Simulation summary

DFT-r2SCAN run on GaIrSc₂ in No. 123 finished: formation energy = -0.9 eV per atom
DFT-r2SCAN run on Cu₃La₂Si₃ in No. 38 finished: formation energy = -0.6 eV per atom